DFT results

| compound | space group | functional | remark | energy of mixing from Ga3AlN4 and Ga3AlP4 in the Pmm2 structure [meV/atom] |
|---|---|---|---|---|
| Ga₃AlPN₃ | No. 6 | optB88-vdW | doubtful: it includes the strain energy of another functional's geometry | 158.9 |